First-principles data

Q: What does PET-OMat-S+D3(BJ) (machine-learned potential) give for the Ca_Ba defect (site 2 of 2) in Ba₂BiNbO₆ (space group C2/c, #15) (1 in 8)?
A: The substitution energy is 0.2 eV.

Q: What does SevenNet-0 (machine-learned potential) give for HfMoNbO₆V (space group R3, #146)?
A: The elastic stiffness coefficient c44 is 48.92 GPa, the maximum phonon frequency at Γ (simulation cell) is 485.6 1/cm, the isotropic Poisson ratio (VRH) is 0.370, the aggregate compressional wave velocity V_P is 5.167 km s⁻¹, the polycrystalline shear wave velocity is 2.345 km s⁻¹ and the Debye temperature from elastic wave velocities is 342.3 K.

Q: What does r2SCAN+SOC give for Cd substituting for In (site 2 of 3) in Pt3In2 (space group P63/mmc) (1 in 16)?
A: The D(E) averaged from about 0.4 eV below to about 0.4 eV above E_F is 0.304 states/eV per atom.

Task: estimate the HISS result for the (110) facet of Cr₄V₅Zn (space group P4/mmm, #123) (8.2 Å film).
Answer: vacuum work function 4.9 eV

Task: estimate the DFT (r2SCAN) result for a neutral Ni vacancy (site 1 of 3) in CrRh2Ni5 (space group Pbam) (32-atom cell).
Answer: mean outward NN displacement Δr around the defect -0.026 Å and largest displacement of a host atom 0.107 Å

Q: What does DFT (LDA) give for HfO₈SiSn₂ (space group Immm, #71)?
A: The calculated bandgap is 2.0 eV.

Q: What does HISS give for the (100) facet of AuMnO₃ (space group P2₁/m, #11) (13.3 Å film) (remark: not the ground state)?
A: The largest local magnetic moment (spin contribution) is 3.485 μB.

Q: What does vdW-DF2 give for Al8P5BiAs2 (space group Pm)?
A: The calculated bandgap is 0.5 eV.

Q: What does SevenNet-0 (machine-learned potential) give for the (101) facet of BIr₄Mg₂Sc₂ (space group I4/mmm, #139) (4.7 Å film)?
A: The surface formation energy is 1.4 J/m^2.

Q: What does AM05 give for Cu₂GeSeTe₃Zn (space group Cm, #8) (remark: doubtful: it includes the strain energy of another functional's geometry)?
A: The heat of formation is -0.1 eV per atom.

Task: estimate the DFT (r2SCAN) result for the Al_Ge defect in a sheet of GeSe (6.25% Al).
Answer: vertical height h between the lowest and highest atoms 1.646 Å, ⟨d⟩ from the doped site to its 3 NNs 2.434 Å and per-atom area change ΔA/A_0 0.459 %

Q: What does DFT-PBEsol give for a (001) slab of IrRh₂ (about 11 Å thick, with Pt for the outermost Ir)?
A: The vacuum work function is 5.5 eV.

Q: What does DFT-PBEsol give for Sn8Bi2As3P (space group Pm)?
A: The D(E) averaged from about 0.4 eV below to about 0.4 eV above E_F is 0.407 states/eV per atom and the mixing enthalpy with respect to R3̄m Sn₄BiP₂ and R3̄m Sn₄BiAs₂ is 1.371 meV per atom.

Task: estimate the DFT-PBEsol result for the Ni_Pt defect in AlMo₅PtRu (space group Pmm2, #25) (1 in 4).
Answer: D(E) averaged from about 0.4 eV below to about 0.4 eV above E_F 0.632 states/eV per atom

Q: What does DFT-PBEsol give for Fe₂Ni₅Pd (space group I4/mmm, #139)?
A: The D(E) averaged from about 0.4 eV below to about 0.4 eV above E_F is 0.889 states/eV per atom, the spin polarization P close to the Fermi level is -60.92 %, the G_VRH is 103.5 GPa, the E_Hill is 268.0 GPa, the largest local magnetic moment (spin contribution) is 2.958 μB and the mixing enthalpy with respect to Pm3̄m Ni₃Fe and Pm3̄m Pd₃Fe is 36.95 meV per atom.

Task: estimate the MGGAC result for Al₈CePd₂ (space group C2/m, #12).
Answer: D(E) averaged from about 0.4 eV below to about 0.4 eV above E_F 0.229 states/eV per atom, spin polarization P close to the Fermi level 13.52 % and largest local magnetic moment (spin contribution) 1.017 μB

Q: What does BEEF-vdW give for vanadium replacing Mo (site 2 of 2) in As₃K₂Mo₃ (space group P6̄m2, #187) (1 in 12) (remark: doubtful: it includes the strain energy of another functional's geometry)?
A: The substitution energy is -0.1 eV.

Task: estimate the PET-MAD-S 1.6 (machine-learned potential) result for Ba₆Ge₃Si₂SnZn₆ (space group P6̄2m, #189).
Answer: V/N 28 Å³/atom

Task: estimate the HLE17 result for a neutral Ge-on-C antisite in Hf4C2SiGe (space group P-6m2) (32-atom cell).
Answer: D(E) averaged from about 0.4 eV below to about 0.4 eV above E_F 0.384 states/eV per atom

Q: What does DFT (r2SCAN) give for the Zn_Al defect in Al₂Cu₂S₃Se (space group C2, #5) (1 in 8)?
A: The a is 11.92 Å, the length of lattice vector b is 5.360 Å, the unit cell dimension c is 5.372 Å, the ⟨d⟩ from the doped site to its 4 NNs is 2.346 Å and the volumetric strain based on volume per atom is 0.254 %.

Q: What does r2SCAN+D3(BJ) give for CaPd4Ga2Al (space group R-3m) (remark: doubtful: it includes the strain energy of another functional's geometry)?
A: The heat of formation is -0.7 eV per atom.

Task: estimate the DFT (r2SCAN) result for the neutral Pt_Zr defect in MgPdPtZr (space group F4̄3m, #216) (32-atom cell, from the pure elements).
Answer: E_form 1.4 eV

Q: What does DFT (LDA) give for the (100) facet of BaGe₂Mg₂ (space group I4/mmm, #139) (6.9 Å film) (remark: doubtful: it includes the strain energy of another functional's geometry)?
A: The surface formation energy is 1.1 J/m^2.

Q: What does PET-OMat-S (machine-learned potential) give for YScPt2 (space group Fm-3m)?
A: The lowest Γ-point phonon frequency excluding acoustic modes (imaginary reported as negative) is 42.99 1/cm.

Q: What does hybrid DFT (HSE06) give for the neutral V_La defect in La₂O₆PdZn (space group R3̄, #148) (30-atom cell, from the pure elements)?
A: The E_form is 13.2 eV.

Task: estimate the DFT (r2SCAN) result for the (100) facet of GeTaV (space group P4/nmm, #129) (5.4 Å film).
Answer: D(E) averaged from about 0.2 eV below to about 0.2 eV above E_F 0.736 states/eV per atom

Q: What does DFT-PBEsol give for the neutral V_O defect (site 1 of 4) in O₉Sr₂Ta₅ (space group P4/mmm, #123) (32-atom cell, from the pure elements)?
A: The E_form is 6.1 eV.

Q: What does DFT (r2SCAN) give for HfIrW₃Zr (space group R3m, #160)?
A: The D(E) averaged from about 0.4 eV below to about 0.4 eV above E_F is 0.733 states/eV per atom, the G_VRH is 85.92 GPa, the E_Hill is 230.0 GPa, the isotropic Poisson ratio (VRH) is 0.339, the aggregate compressional wave velocity V_P is 4.733 km s⁻¹ and the polycrystalline shear wave velocity is 2.338 km s⁻¹.

Q: What does vdW-DF3-opt1 give for the (110) surface of Pt4AuCu (space group P4/mmm) (7.8 Å film) (remark: doubtful: it includes the strain energy of another functional's geometry)?
A: The surface formation energy is 2.0 J/m^2.

Q: What does r2SCAN+D3(BJ) give for the (100) surface of Cs5H4Br (space group C2/m) (13.2 Å film)?
A: The electron affinity (EA) is 0.3 eV.

Task: estimate the BLYP result for the Hf_W defect in Mn₄RuW (space group F4̄3m, #216) (1 in 4) (remark: doubtful: the average over energy may be far from the value at the Fermi level itself, and can even change the other way).
Answer: D(E) averaged from about 0.4 eV below to about 0.4 eV above E_F 1.190 states/eV per atom

Q: What does r2SCAN+SOC give for the Sc_Ti defect (6-fold site) in CoTi₂ (space group Fd3̄m, #227) (1 in 16) (remark: doubtful: the average over energy may be far from the value at the Fermi level itself, and can even change the other way)?
A: The D(E) averaged from about 0.4 eV below to about 0.4 eV above E_F is 1.032 states/eV per atom.